- Nb4Zn2AgAl6Si3 (space group Pmm2): PW91 density of states within about 0.4 eV of the Fermi level 0.356 states/eV per atom
- 1T-RhTe2(11-20) slab, thickness t = 9.8 Å: PBE work function 4.8 eV
- rhombohedral Sb (space group R-3m), Ge substituting for Sb, 1 in 32: LDA (remark: doubtful: it includes the strain energy of another functional's geometry) substitution energy 0.2 eV
- Li6SbBi (space group R-3m), zinc-on-lithium substitution (next to 1 Bi, 10 Li and 3 Sb), -0.5% biaxial strain in the (0001) plane (cubic {111}), 1 in 24 substituted: vdW-DF (remark: doubtful) substitution energy 1.6 eV
- MgZnSSe (space group P3m1), (11-20) surface, 4.0 Å film: HSE06@PBE electron affinity 3.0 eV
- orthorhombic GeS (space group Pnma), sheet, 2 layers: rev-vdW-DF2 cleavage energy 0.5 J/m2
- zinc-blende BP (space group F-43m), (110) surface, 16.0 Å film: LDA surface energy 2.4 J/m2
- monoclinic ZrO2 (space group P21/c), N substituting for O (4-fold site), 12.5% N: PBE net spin moment of the cell 1 μB, largest spin moment on one atom 0.459 μB
- ZnO (space group F-43m), neutral Zn vacancy, 32-atom cell: PBE (remark: doubtful: the moment doesn't fit the electron count, so bands are partly filled on this k-mesh) net spin moment of the cell 0.894 μB, largest spin moment on one atom 0.117 μB
- K4Na4AsPCl2 (space group Pm), neutral phosphorus self-interstitial, 24-atom host supercell: PBEsol net spin moment of the cell 1 μB, largest spin moment on one atom 0.166 μB
- intermetallic Ni3Au2 (space group R-3m): SevenNet-0 (machine-learned potential) elastic constant C44 21.98 GPa
- antifluorite Mg2Ge(111) slab, thickness t = 11.0 Å: HSE06+D3(BJ) calculated smallest direct gap 1.366 eV; vs measured: bulk Mg2Ge (fluorite, Fm-3m): smallest direct gap = 1.6 eV (Γ15 to Γ1 transition, from optical spectra)
- AlB2-type YB2 (space group P6/mmm), Hf substituting for Y, 1 in 8: r²SCAN lattice constant a 3.281 Å, lattice constant c 3.807 Å, mean distance from the doped site to its 12 nearest neighbours 2.628 Å, change in volume per atom -2.620 %
- cuprite (Cu2O), neutral copper vacancy, 24-atom host supercell: PBE+D3(BJ) (remark: doubtful) calculated widest gap near the Fermi level 0.653 eV; vs measured: undoped Cu2O (cuprite, Pn-3m): band gap = 2.1 eV
- 2H-TaS2, nanosheet, 1-layer: rev-vdW-DF2 formation energy -1.2 eV/atom
- ordered Ta1.5Nb1.5PN2 (space group P1): PBEsol (remark: doubtful: it includes the strain energy of another functional's geometry) formation energy -0.9 eV/atom
- Li4MgHg2Ge (lithium magnesium mercury germanide) (space group R3m), neutral lithium vacancy (next to 3 Ge, 4 Hg, 4 Li and 3 Mg), 32-atom supercell, referenced to the pure elements: r2SCAN+D3(BJ) formation energy 1.1 eV
- HfTa2Si6 (space group C222), (001) surface, 19.9 Å film: PBEsol work function 4.2 eV
- In2NAs(11-20) slab (space group P3m1), thickness t = 5.8 Å: PBEsol mean distance to the nearest neighbour 2.239 Å, distance between the film's outermost nuclei 4.843 Å, shortest distance between two atoms 2.074 Å
- α-Si3N4 (space group P31c), sulfur-on-nitrogen substitution (site 2 of 4), substituted fraction x = 1/16: MACE-MPA-0 (machine-learned potential) substitution energy 3.7 eV
- ordered In0.25Ga0.25Al0.5Sb (space group Cm): MACE-MPA-0 (machine-learned potential) shear modulus (Hill average) 23.02 GPa, Young's modulus (Hill average) 59.51 GPa, Poisson's ratio (Hill average) 0.293, Vickers hardness (empirical estimate) 3.476 GPa, longitudinal speed of sound in a polycrystal 4.040 km/s, transverse speed of sound in a polycrystal 2.187 km/s
- LiSbO3 (space group R-3): PBE0@PBE calculated band gap 5.6 eV
- SnS2 (tin sulfide), selenium-on-sulfur substitution in a sheet, substituted fraction x = 1/24: PBEsol ionization energy 6.7 eV
- ordered Si1.5Ge0.5C(110) slab (space group C222_1), thickness t = 13.7 Å: LDA electron affinity 4.3 eV
- ordered NaAuTe0.5Se0.5(010) slab (space group Amm2), thickness t = 9.3 Å: PBE electron affinity 3.2 eV
- HfOTe (space group P3m1), (11-20) surface, 7.1 Å film: optB88-vdW ionization energy 5.8 eV
- AgInSe2 (silver indium selenide) (space group P3m1): MACE-MPA-0 (machine-learned potential) elastic constant C44 6.50 GPa
- SiO2, (0001) film, about 9 Å thick: PBEsol electron affinity 4.7 eV
- Zr2Sc2InGa (space group P-6m2): PBE density 5.857 g/cm³, mean distance to the nearest neighbour 2.900 Å, lattice constant a 4.967 Å, lattice constant c 6.062 Å, mean distance from Sc to its 11 nearest neighbours 3.201 Å, mean distance from Zr to its 11 nearest neighbours 3.103 Å
- ordered Zr0.6Ti0.4N (space group R-3m): WC density of states within about 0.4 eV of the Fermi level 0.375 states/eV per atom
- ordered Sc0.5In0.5N (space group P4/mmm): PET-MAD-S 1.6 (machine-learned potential) bulk modulus 196 GPa
- C11b Hf2Cu(001) slab, thickness t = 5.6 Å: PBEsol work function 3.9 eV